Calculations on the dissociation of adsorbed CH3CH2OH into adsorbed CH2CH2OH and H on the Ir(111) surface precovered with 1.9 MeCp ligands per nm² (1.61 nm² of surface per periodic cell) with harmonic transition-state theory on optB88-vdW//rev-vdW-DF2 (remark: the same calculation in rev-vdW-DF2 missed its lab check on clean surfaces' barriers) yield a log10 of the forward rate constant in s⁻¹ (200 °C) of 2.8, a log10 of the forward rate constant in s⁻¹ (300 °C) of 4.4, a log10 of the forward rate constant in s⁻¹ (400 °C) of 5.5 and a log10 of the backward rate constant in s⁻¹ (300 °C, per site at unit coverages) of 4.5.
With LAK on r2SCAN geometries, we obtain for Hg-doped GaN (P63mc, 6.25% of Ga sites substituted, 2.7×10²¹ cm⁻³) (without spin-orbit coupling, periodic arrangement of neutral dopant atoms, undoped bulk r2SCAN cell dimensions) (remark: not checked against measurements; the valence band edge is ill-defined) a calculated mean energy of the lowest minority-spin impurity band in the gap (above the valence band edge) of 0.12 eV, a calculated bottom of the lowest minority-spin impurity band in the gap (above the valence band edge) of -0.12 eV, a calculated top of the lowest minority-spin impurity band in the gap (above the valence band edge) of 0.91 eV, a filling of the lowest minority-spin impurity band in the gap of 85 %, a share on Hg of the lowest minority-spin impurity band in the gap of 18 % and a share on Hg's neighbors of the lowest minority-spin impurity band in the gap of 49 %.
With rev-vdW-DF2, we obtain for SiH3 on Mo(321) in the presence of preadsorbed acac (1.8 ligands/nm²) (1.67 nm² cell, acac: acetylacetonate) (remark: the layer has a lower arrangement that the search missed) a net Bader charge on the adsorbate of -0.65 e, a work function change on adsorption of 0.05 eV and a highest harmonic wavenumber of the adsorbate of 2037 cm-1.
Calculations on the Si(CH2NH2)(OH)2-OSiH3 + HF + H3O⁺ Si-O bond-cleavage step in water, on a cluster model of a low-κ film or silane monolayer (1 M pre-complexed etchant, +3 explicit H2O, associative route) with PBE0-D3(BJ)/SMD//B3LYP-D4 (remark: this method missed its lab check) yield a Gibbs energy barrier at 25 °C (largest rise from the reactants or any minimum reached first) of 27.5 kJ/mol and a log10 of the Eyring rate per bond in s⁻¹ (25 °C, 1 mol/L of preassociated etchant) of 8.0.
With HSE06//r2SCAN+rVV10, we obtain for originally adsorbate-free Si(111) in the (2×2) adatom/rest-atom reconstruction, with 10.4 I nm⁻² added by adsorption (simulation cell with a 1.53 nm² cross-section parallel to the surface) (remark: a rebuilt layer, which a real surface needn't reach; r2SCAN+rVV10 missed its lab check on level shifts) a shift of the vacuum level from the unmodified surface (against the potential deep in the slab) of 0.69 eV.
Calculations on a nearest-neighbor Ca_Zr–C_O pair in monoclinic zirconia (charge -1, at a 3-fold site of O, C1 symmetry, atom: the defect's C, with 1 O and 2 Zr as neighbours) with DFT (r2SCAN) yield a single-atom (Einstein) wavenumber (stiffest axis, with all other atoms held) of 800 cm-1, a single-atom (Einstein) wavenumber (middle axis, with all other atoms held) of 532 cm-1 and a single-atom (Einstein) wavenumber (softest axis, with all other atoms held) of 370 cm-1.
With r2SCAN+rVV10//rev-vdW-DF2, we obtain for the surface reaction MoO2Br2* → MoOBr2* + O* on silicon-terminated tetragonal MoSi2(112) precovered with 6.5 CH3/nm² (1.24 nm² of surface per periodic cell) (remark: the same calculation in rev-vdW-DF2 missed its lab check on clean surfaces' barriers; the layer has a lower arrangement that the search missed; the saddle has no imaginary mode on a rigid slab; the surface itself rearranges; the layer rearranges into a higher form than its reference, and a lower one may exist; may include a further rebuilding of the surface) an energy of the transition state relative to the gas-phase reactant of -1.65 eV and an energy of the transition state less that on the clean surface, both relative to the gas of 1.67 eV.
Calculations on an O atom (bonded to 2 In and 1 Ga; 3.01 Å from the defect) at interstitial H (charge -1; as H on metal; nearest metals Ga at 1.6 Å, Zn at 2.2 Å, Zn at 2.6 Å, Ga at 3.1 Å and Ga at 3.2 Å) in non-crystalline In–Ga–Zn oxide with [In]:[Ga]:[Zn] = 1:2:1 with DFT (r2SCAN) (remark: not checked against measurements; a learned potential made the glass; usually not the lowest form at this charge; includes a lasting rearrangement of the glass; without the cell's charged background, about 0.2 eV higher per unit of positive charge; with the core hole its sign may differ) yield an initial-state O 1s binding-energy shift (relative to its element's mean in the defect-free film) of -0.32 eV and an initial-state O 1s binding-energy shift (relative to the same atom without the defect) of 0.17 eV.
With PBEsol on HSE06 geometries, we obtain for Al on Si's site next to Al on Si's site in Si2N2O (space group Cmc21) (charge 0, spin 1, about C1 symmetry, nucleus: O with 2 Si at 1.61 to 1.64 Å, 4.54 Å from the atom with the most spin) an isotropic ¹⁷O hyperfine coupling a of -3.10 MHz, an axial ¹⁷O hyperfine coupling b (A∥ = a + 2b) of -2.36 MHz, a quadrupole coupling eQVzz/h of ¹⁷O of -4.66 MHz and a net spin on the atom (in its Voronoi cell) of 0.027 electrons.
With DFT (r2SCAN), we obtain for Cu substituting for Co at the coincidence interface of Si-terminated CoSi2(111) with N-terminated wurtzite AlN(000-1) (solute in place of Co, 2.0 Å away from the interface plane, areal density one solute per 1.10 nm², 9:13 cell matching, rotation angle 13.9°, AlN in-plane strains of 0.7% and 0.7%) (remark: not checked against measurements; an idealized interface, with no sites tried inside the AlN) a segregation energy from a substitutional site in bulk CoSi2 (negative if bound) of 0.08 eV.
With RPBE on r2SCAN geometries, we obtain for Cd_Ru in ruthenium monosilicide (RuSi) (space group #221) (element-rich limits at μ_i = μ_i(pure element) or where a vacancy formation energy reaches zero, other compounds neglected) (remark: not checked against measurements; may not be converged with the cell's size) a solution energy (Ru-rich, Cd from bulk Cd) of 3.95 eV and a solution energy (Si-rich, Cd from bulk Cd) of 3.48 eV.
Calculations on a single Au adatom on W(110) under 3% of biaxial compression with transition-state theory on PBEsol with r2SCAN+rVV10's prefactor (remark: not checked against measurements) yield a rate per path of hopping in the easiest direction (25 °C) of 2.6e+07 s⁻¹, a rate per path of hopping in the easiest direction (100 °C) of 1.9e+08 s⁻¹, a rate per path of hopping in the easiest direction (250 °C) of 1.8e+09 s⁻¹ and a rate per path of hopping in the easiest direction (400 °C) of 6.3e+09 s⁻¹.
With optB88-vdW on rev-vdW-DF2 geometries, we obtain for an ordered monolayer of the carboxylic acid C13H23F3O2 (R-COOH → RCOO* + H*, R = 12,12,12-trifluorododecyl, H* on a surface anion) on bare rutile SnO2(110) (remark: not checked against measurements; sensitive to the slab's thickness; a small difference, which magnifies errors) a reaction energy per added molecule (on going from 2.33 to 3.11 per nm², negative if favourable) of -3.3 eV.
With r2SCAN+rVV10, we obtain for the band of the wag of CH2 bonded to two C (one mode per cell) at the reacting site before the step O-H* + O-Si(nPr)Cl2* → (O)2Si(nPr)Cl* + HCl (earlier: Si(nPr)Cl3 binds at O-H and loses Cl as HCl) on a-SiO2 terminated by OH at an areal density of 4.1 nm⁻² (cell covering 1.5 square nanometres) (remark: such values missed their lab check in r2SCAN+rVV10; one small patch, and a learned potential made the glass) a harmonic wavenumber of 1355 cm-1.
Calculations on V_N near the SiO2/Al0.25Ga0.75N interface on the polar faces of Al0.25Ga0.75N (0.7 Å into the Al0.25Ga0.75N from interface 2, the N face, (000-1), of Al0.25Ga0.75N against SiO2, total charge +1, reaction: among the atoms of the N vacancy + H2, a step that breaks Al-H, Ga-H, Ga-H and Si-H and forms Al-H, Ga-H, Ga-H and Si-H) with r2SCAN + transition-state theory with a kT/h prefactor (remark: one path at one site in one model; a more direct path may be much lower; not checked against measurements) yield a log10 of the zero-point-corrected forward rate per second (at 125 °C) of -22.3, a log10 of the zero-point-corrected forward rate per second (at 400 °C) of -7.7, a log10 of the zero-point-corrected reverse rate per second (at 125 °C) of -22.3 and a log10 of the zero-point-corrected reverse rate per second (at 400 °C) of -7.7.
With LAK on r2SCAN geometries, we obtain for an O atom (bonded to 4 In; 3.72 Å from the defect) at interstitial H (charge -1; as H on metal; nearest metals In at 2.1 Å, In at 2.2 Å, In at 2.4 Å, In at 2.5 Å and In at 3.2 Å) in a-In2O3 (remark: such values missed their lab check; a learned potential made the glass; usually not the lowest form at this charge; includes a lasting rearrangement of the glass) a quadrupole coupling C_Q of ¹⁷O of -2.78 MHz.
Calculations on the reaction CH3* → CH2* + H* on Si-terminated PtSi(011) (axes b < a < c) precovered with 3.8 CH3 per nm² (1.58 nm² of surface per periodic cell) with r2SCAN+rVV10//rev-vdW-DF2 (remark: not checked against measurements) yield a reaction energy (each species adsorbed separately) of 0.67 eV.
With r2SCAN with semicore states, we obtain for an O atom (bonded to 4 In at 2.19 to 2.34 Å) in amorphous indium zinc oxide with an atomic In:Zn ratio of 5:1 (defect-free, melt-quenched sample 4) (remark: such values missed their lab check; a learned potential made the glass) a quadrupole coupling C_Q of ¹⁷O of 2.08 MHz.
With rev-vdW-DF2, we obtain for the reaction 4 TiCpCl3(g) + 2 SiH4(g) → TiSi2(s) + 3 TiCl4(g) + 26/3 C2H2(g) + 8/3 CH4(g) (remark: this method missed its lab check, putting depositions too far uphill) an electronic reaction energy of 17.98 eV, a reaction free energy with each gas at 1 bar (200 °C) of 11.13 eV, a reaction free energy with each gas at 1 bar (300 °C) of 9.79 eV and a reaction free energy with each gas at 1 bar (400 °C) of 8.45 eV.
Calculations on the reaction Rh(cod)(Cp)* + O* → Rh(cyclo[CH2CH2CHCHCH2CHCHCH])(Cp)* + OH* on Rh(111) precovered with 7.6 O per nm² (1.57 nm² cell, cod: 1,5-cyclooctadiene) with harmonic transition-state theory on r2SCAN+rVV10//rev-vdW-DF2 (remark: the same calculation in rev-vdW-DF2 missed its lab check on clean surfaces' barriers; the layer rearranges into a higher form than its reference, and a lower one may exist; the layer has a lower arrangement that the search missed; the search may have missed a lower arrangement of the layer; the slab's lower magnetic state isn't used; may be too fast, as any rise to the separated fragments isn't counted) yield a log10 of the forward rate constant in s⁻¹ (200 °C, per site at unit coverages) of 2.8, a log10 of the forward rate constant in s⁻¹ (300 °C, per site at unit coverages) of 4.7 and a log10 of the forward rate constant in s⁻¹ (400 °C, per site at unit coverages) of 6.1.
Calculations on gaseous Mo(vtms)(CO)4 (name: tetracarbonyl(vinyltrimethylsilane)molybdenum) with G0W0@ωB97X-D3(BJ)//ωB97X-D3(BJ) (remark: not checked against measurements; a structure keeps a stray imaginary mode) yield a binding energy of occupied level 7 (counted from the highest, with levels of like energy grouped) of 13.4 eV, a binding energy of occupied level 8 (counted from the highest, with levels of like energy grouped) of 14.0 eV, a binding energy of occupied level 9 (counted from the highest, with levels of like energy grouped) of 14.4 eV, a binding energy of occupied level 10 (counted from the highest, with levels of like energy grouped) of 14.6 eV, a binding energy of occupied level 11 (counted from the highest, with levels of like energy grouped) of 14.9 eV and a binding energy of occupied level 12 (counted from the highest, with levels of like energy grouped) of 15.0 eV.
With r2SCAN+rVV10//rev-vdW-DF2, we obtain for RuF5 on the C2H5-modified RuAl(100) slab (aluminum termination, initial C2H5 surface density 4.7 per nm²) (1.07 nm² of surface per periodic cell) (remark: the same calculation in rev-vdW-DF2 missed its lab check on clean surfaces; the layer rearranges into a higher form than its reference, and a lower one may exist; it may split as it lands) an adsorption energy (negative if bound) of -8.20 eV and a change in adsorption energy from the clean surface (positive if weaker) of 1.01 eV.
With rev-vdW-DF2//r2SCAN+rVV10, we obtain for the etch step *Ga + *AsH + HF(g) + NH3(g) → *Ga-F + *AsH-H + NH3(g) (HF splitting its H-F bond over Ga and AsH, with NH3 as the proton's relay) on GaAs(110), with one OH on each top Ga and one H on each top As (1.35 nm² cell) (remark: not checked against measurements; a better way to the gas may need less; other bonds change too; the surface is metastable, as it has a lower form) a desorption energy of the gaseous product of 0.70 eV.
Calculations on Hg on Si's site in beta-Si3N4 (space group P63/m) (charge -1, spin 1/2, about Cs symmetry, nucleus: N with 2 Si at 1.66 Å and 1 Hg at 2.07 Å, 3.19 Å from the atom with the most spin) with PBEsol on HSE06 geometries yield an isotropic ¹⁴N hyperfine coupling a of 12.1 MHz, an axial ¹⁴N hyperfine coupling b (A∥ = a + 2b) of 5.09 MHz, a quadrupole coupling eQVzz/h of ¹⁴N of -2.22 MHz and a net spin on the atom (in its Voronoi cell) of 0.104 electrons.
Calculations on an O atom (neighbours Ga at 1.80 Å (which has 4 O), Ga at 1.89 Å (3 O), Zn at 1.94 Å (4 O); 3.0 Å from the defect) at an O vacancy (charge 0; the missing O was bonded to 1 In, 1 Ga and 1 Zn; nearest metals Zn at 1.5 Å, Ga at 1.7 Å, In at 2.5 Å, In at 3.1 Å and Ga at 3.4 Å) in non-crystalline In–Ga–Zn oxide with [In]:[Ga]:[Zn] = 3:2:1 (broadening width 1 eV, energies corrected to reproduce the experimental peak in ZnO) with r2SCAN with a full core hole (remark: not checked against measurements; a learned potential made the glass) yield a peak cross-section of the O K-edge absorption (1st of 2 peaks) of 1.01 Mb and a peak cross-section of the O K-edge absorption (2nd of 2 peaks) of 0.95 Mb.
Calculations on InMe3 adsorbed on AlN(0001), with OH on three in four of the top Al atoms and H2O on the rest (undissociated, 1.00 molecules/nm²) with RPBE-D3//r2SCAN+rVV10 (remark: not checked against measurements; the slab has an unscreened polarization field; the surface is metastable, as it has a lower form; a bond of the surface opens) yield an adsorption energy (negative if bound) of -0.72 eV.
Calculations on interstitial C near the interface of SiO2 on the polar faces of 4H-SiC (2.1 Å into the amorphous SiO2 from interface 1, the Si face, (0001), of 4H-SiC against SiO2, bonded to 1 O at charge +2, bonded to 1 H + 1 O + 1 Si at charge -1) with HISS (remark: one site in one model; a metastable level in HSE06; its rebonding leaves an atom further out short of a bond; the defect moves or rebonds away from this site; its depth differs with its charge; the same calculation in HSE06 missed its lab check) yield a transition level above valence band of 4H-SiC (+2/+1) of 1.83 eV.
With r2SCAN+rVV10//rev-vdW-DF2, we obtain for the reaction Ni(iPr-amd)2* → Ni(CH3CH(CH3)NC(CH2)NCH(CH3)CH3)(iPr-amd)* + H* on Ni/Si-terminated NiSi(111) precovered with 3.9 Cl per nm² (1.54 nm² cell, iPr-amd: N,N'-diisopropylacetamidinate) (remark: the same calculation in rev-vdW-DF2 missed its lab check on clean surfaces' barriers; the saddle has no imaginary mode on a rigid slab; the surface itself rearranges; the layer rearranges into a higher form than its reference, and a lower one may exist; the search may have missed a lower arrangement of the layer) an energy of the transition state relative to the gas-phase reactant of -1.11 eV.
Calculations on an O atom (bonded to 3 In and 1 Zn; to 2 In and 2 Zn without the defect; 3.26 Å from the defect) at an O vacancy holding two H (charge +2; as one H on metal and a hydroxyl; the missing O was bonded to 3 In and 1 Zn; nearest metals Zn at 1.7 Å, In at 2.0 Å, In at 2.6 Å, In at 3.0 Å and In at 3.6 Å) in amorphous indium zinc oxide with an atomic In:Zn ratio of 1:3 with HSE06 on r2SCAN geometries (remark: such values missed their lab check; a learned potential made the glass; the sign means little, as η is near 1) yield a quadrupole coupling C_Q of ¹⁷O of 3.37 MHz.
With HSE06 on r2SCAN+rVV10 geometries, we obtain for planar-constrained hexagonal h-AlN doped with Si on 6.25% of cation sites and charge-balanced by 2.08% cation vacancies (ε_xx = ε_yy = 0% referred to the wurtzite phase's (0001) plane, one SQS realization, Al44Si3N48) (remark: not checked against measurements) an energy relative to the wurtzite film of 404.3 meV per formula unit.
Calculations on V_Al-mediated Hf_Al diffusion in aluminum arsenide (AlAs) (path: the lowest for long-range travel, charge -2) with DFT (PBEsol) (remark: not checked against measurements) yield a migration barrier of 1.68 eV, a migration volume (positive if pressure raises the barrier) of 2.9 Å³, a slope of the migration barrier with tensile biaxial strain in the (001) plane (minimum over orientations) of -45 meV/%, a slope of the migration barrier with tensile biaxial strain in the (001) plane (maximum over orientations) of 50 meV/%, a slope of the migration barrier with tensile strain under uniaxial stress along [110] (minimum over orientations) of -32 meV/% and a slope of the migration barrier with tensile strain under uniaxial stress along [110] (maximum over orientations) of 60 meV/%.
Calculations on the reactant complex of the gas-phase ligand exchange Hf(N(CH3)2)3Cp + Al(CH3)3 → Hf(N(CH3)2)2(CH3)Cp + Al(N(CH3)2)(CH3)2 (2S+1 = 1) with PBE0-D3(BJ)//ωB97X-D3(BJ) (remark: not checked against measurements) yield an enthalpy at 298 K relative to the separated reactants of -94.2 kJ/mol.